anatase TiO2 (space group I4_1/amd), point defect Ni_Ti, charge -1, spin 1/2, about D2d symmetry, nucleus: Ni with 6 O at 1.85 to 1.99 Å, part of the defect and with the most spin by DD-PBE0 on HSE06 geometries (remark: transition-metal guests' couplings missed their lab check; much of the isotropic part may be the PAW potential's error; the orbital term is left out, and may be large) => isotropic ⁶¹Ni hyperfine coupling a 72.3 MHz